{"compound": "amorphous SiO2 surface at a coverage of 4.1 OH per nm²", "system": "Al atom (in C2H6Al; bonded to 2 C, and to 2 O of the surface) of reacted AlMe3 (split into C2H6Al (on O) and CH3 (on Si)), adsorbate coverage of 0.69 per nm²", "method": "PBEsol ΔSCF on r2SCAN+rVV10 geometries", "remark": "its lab check passed, but had no case like this; one small patch, and a learned potential made the glass; the surface is metastable, as it has a lower form; its calibration, in a metal, may not carry over; other products may be lower", "Al 2p3/2 binding energy (referenced to the vacuum level of the adsorbate-free surface, calibrated to one measured line) [eV]": 78.96}
{"compound": "amorphous form of InGaZnO4", "system": "Zn atom (neighbours O at 1.97, 1.99, 2.01, 2.09 and 2.30 Å; nearest metal Ga at 2.95 Å; 2.18 Å from the defect) at interstitial H (charge +1; as a hydroxyl; nearest metals Zn at 2.2 Å, Zn at 2.4 Å, Zn at 2.7 Å, In at 2.7 Å and In at 2.9 Å)", "method": "HSE06 on r2SCAN geometries", "remark": "such values missed their lab check; a learned potential made the glass", "⁶⁷Zn quadrupole coupling constant (C_Q) [MHz]": 20.5, "η (EFG)": 0.38}